antiperovskite Sr3SnO (Pm-3m), As substituting for Sn, 14.3% As
functional: HSE
computed maximum gap around the Fermi energy: 0.262 eV
computed energy gap between occupied and unoccupied states: 0.000 eV

benitoite-type BaSi$_4$O$_9$
functional: M06-HF
computed maximum gap around the Fermi energy: 12.50 eV
computed energy gap between occupied and unoccupied states: 12.50 eV